Task: estimate the DFT (r2SCAN) result for an O vacancy close to the SiO2/Si0.25Ge0.75(001) interface, with unstrained Si0.25Ge0.75 (site in the amorphous SiO2 film, 1.5 Å off interface 1, CN = 2 (Si)) (remark: one site in one model; one charge is only metastable; the same calculation in HSE06 missed its lab check).
Answer: transition level above valence band of Si0.25Ge0.75 (+1/0) -2.03 eV